Calculated properties

formula & case & functional & remark & mean linear lattice strain if the cell were freed [%] & linear lattice strain per dopant density [Å³] & calculated change in the band gap from the dopants' lattice strain alone [eV] \\
\hline
F-43m GaP host with thallium incorporated at 3.12% of the gallium lattice positions (7.7×10²⁰ cm⁻³) & periodic neutral impurities, r2SCAN lattice of the undoped host & r2SCAN & not checked against measurements & 0.319 & 4.14 & 0.016 \\
F-43m AlP host with oxygen incorporated at 1.56% of the phosphorus lattice positions (3.8×10²⁰ cm⁻³) & neutral dopant in a 3m configuration, repeated periodically, cell clamped at the dopant-free r2SCAN lattice & r2SCAN & not checked against measurements & -0.205 & -5.40 & -0.011 \\